DFT results

Hf3C2 (P63/mmc), on the lattice of Ti3C2 by PBE => density of states N(E) averaged over approximately EF ± 0.2 eV 0.154 states/eV per atom
cubic perovskite Br₃CsPb, at 2 GPa by PBE => a-axis length 5.821 Å, calculated density 4.882 g/cm³, mean nearest-neighbour (NN) spacing 3.151 Å, average Br-site bond length (2 nearest neighbors) 2.910 Å [measured: Br3CsPb (cubic perovskite, Pm-3m) at ambient pressure: a = 5.874 Å; Br3CsPb (orthorhombic, Pnma) at ambient pressure: density = 4.86 g/cm³]
NiCuAl2 (P4/mmm) by PBEsol => calculated density 5.971 g/cm³, mean nearest-neighbour (NN) spacing 2.515 Å, a-axis length 4.103 Å, c-axis lattice parameter 2.910 Å, average Ni-site bond length (8 nearest neighbors) 2.515 Å
ordered Hf₀.₅Zr₀.₅O₂ (P-4m2), uniaxially strained by +3.6% along [001], zero transverse strain by LDA => computed band-gap energy 4.26 eV
N₈Si₅Zr (R-3m) by MACE-MPA-0 (machine-learned potential) => elastic stiffness constant C44 171.8 GPa, Hill-averaged Poisson ratio 0.210, vL (polycrystal) 10.65 km s⁻¹, transverse acoustic velocity vT in polycrystalline form 6.451 km s⁻¹, Debye temperature ΘD from the average sound velocity 1005 K
titanium iridium bromide (TiIrBr₆) (C2/c) by HSE06 => net magnetic moment μ 0.12 Bohr magnetons per atom
ordered MgSn₀.₅Ge₀.₅O₃ (R3) by r²SCAN => effective mass of electrons 0.34 mₑ
ordered Hf₀.₂₅Ti₀.₂₅Zr₀.₅O₂ (I-42m) by PBE (remark: doubtful: it includes the strain energy of another functional's geometry) => ΔHf -3.34 eV per atom
GeMgO₆Sn₄ (P4mm), at 3 GPa by rev-vdW-DF2 => hole effective mass (harmonic mean over directions) 1.328 mₑ
CSi₃ (Pmma) by PBE => calculated density 2.534 g/cm³, mean nearest-neighbour (NN) spacing 2.118 Å, a-axis length 3.698 Å, b 3.351 Å, c-axis lattice parameter 10.18 Å, average C-site bond length (4 nearest neighbors) 1.997 Å
ordered Hf₀.₇₅Zr₀.₂₅O₂ (Amm2) by MACE-MPA-0 (machine-learned potential) => average volume per atom 11.4 A^3/atom
strontium mercury oxide (SrHgO₂) (Pnma) by PBE => hole effective mass (harmonic mean over directions) 0.552 mₑ